First-principles data

Task: estimate the LAK on r²SCAN geometries result for an O atom (bonded to 3 In and 1 Zn; 2.64 Å from the defect) at an O vacancy (charge 0; the missing O was bonded to 3 In and 1 Zn; nearest metals Zn at 1.6 Å, In at 2.0 Å, In at 2.3 Å, In at 2.5 Å and Zn at 3.0 Å) in amorphous-phase InGaZnO4 (remark: such values missed their lab check; a learned potential made the glass).
Answer: oxygen-17 quadrupolar coupling C_Q 1.57 MHz

Task: estimate the LAK on r²SCAN geometries result for an O atom (bonded to 2 Ga and 1 Zn; 2.34 Å from the defect) at an O vacancy (charge +2; the missing O was bonded to 3 Ga; nearest metals Ga at 2.3 Å, Ga at 2.6 Å, Ga at 2.8 Å, Ga at 2.8 Å and Zn at 2.9 Å) in amorphous 1:3:2 indium-gallium-zinc oxide (remark: such values missed their lab check; a learned potential made the glass).
Answer: oxygen-17 quadrupolar coupling C_Q 5.34 MHz

Task: estimate the HSE06 on r²SCAN geometries result for an O atom (bonded to 2 Ga and 2 Zn; 3.07 Å from the defect) at interstitial H (charge -1; as H on metal; nearest metals Zn at 1.6 Å, Zn at 1.7 Å, Zn at 2.7 Å, Zn at 3.0 Å and Zn at 3.0 Å) in amorphous 1:3:6 indium-gallium-zinc oxide (remark: such values missed their lab check; a learned potential made the glass; usually not the lowest form at this charge; the sign means little, as η is near 1).
Answer: oxygen-17 quadrupolar coupling C_Q 2.32 MHz

Q: What does r2SCAN give for an O atom (bonded to 3 In at 2.04 to 2.10 Å) in amorphous 4:1:1 indium-gallium-zinc oxide (quenched structure 3, no defects) (remark: such values missed their lab check; a learned potential made the glass)?
A: The oxygen-17 quadrupolar coupling C_Q is 4.92 MHz and the EFG asymmetry parameter η is 0.36.